Within optB86b-vdW, Mo substituting for V in VSiSb in P4/nmm (1 in 8) is found to have a density of states within about 0.4 eV of the Fermi level of 0.321 states/eV per atom.

A (010)-oriented surface of AlAs3BGa in No. 8 (5.6 Å slab) was studied in PBEsol, where its ionization potential equals 5.1 eV.

The (101) surface of Zr5Mo in P4/mmm (12.7 Å film) was studied in r2SCAN+SOC (remark: doubtful: the cells may differ in a second way, such as a distortion that only some of them made, so their differences needn't come from the stated change), where its density of states within about 0.2 eV of the Fermi level equals 1.175 states/eV per atom.

Gold on the nickel site in CuAl2-type NiTa2 in No. 140 (1 in every 8 substituted) was studied in optB88-vdW, where its density of states within about 0.4 eV of the Fermi level equals 0.911 states/eV per atom.

Within r²SCAN, Zr6Zn5In in Immm is found to have a density of states within about 0.4 eV of the Fermi level of 0.624 states/eV per atom.

Within PBEsol, a neutral Zn vacancy (9-fold site) in Y3Zn4Al7 in P-1 (28-atom cell, from the pure elements) is found to have a formation energy of 1.2 eV.

AgAuS2 in No. 12 was studied in SevenNet-0 (machine-learned potential) (remark: without LO-TO splitting), where its highest zone-center phonon equals 290 cm-1.

Within HSE06, a (10-10)-oriented surface of GaSn2Y6 in No. 189 (14.2 Å slab) is found to have a work function of 2.9 eV.

A neutral magnesium vacancy (next to 4 Au, 6 Mg and 4 Zn) in Au2Mg3Zn in No. 123 (24-site supercell, all Δμ = 0 relative to the elemental phases) was studied in PET-OMat-S (machine-learned potential), where its formation energy equals 1.1 eV.

Within MACE-MPA-0 (machine-learned potential), neutral hydrogen at an interstitial site in Co3Ti7 in No. 186 (Ti-rich limit, 40-atom supercell) is found to have a formation energy of -0.7 eV.

Within HSE06, the (100) surface of NbNiSi in P4/nmm (5.3 Å film) is found to have a density of states within about 0.2 eV of the Fermi level of 0.491 states/eV per atom.

Within PBEsol, the (100) surface of Cu2SiTe3 in Imm2 (8.4 Å film) is found to have a density of states within about 0.2 eV of the Fermi level of 0.236 states/eV per atom.

Within r²SCAN, neutral tantalum on the niobium site (site 1 of 2) in C3Nb2Ta3Ti in No. 156 (supercell size: 36 atoms) is found to have a mean outward shift of the defect site's first shell of neighbours of -0.010 Å and a largest shift of a host atom of 0.010 Å.

The (010) surface of Mo3Ag in Cmmm (8.7 Å film) was studied in r²SCAN, where its surface energy equals 2.2 J/m2.

The (001) surface of MoCo8 in I4/mmm (3.5 Å film) was studied in HSE12s (remark: doubtful), where its work function equals 3.8 eV.

The (110) surface of Li2BrI in I-42d (8.6 Å film) was studied in r2SCAN+D4 (remark: doubtful: it includes the strain energy of another functional's geometry), where its surface energy equals 0.2 J/m2.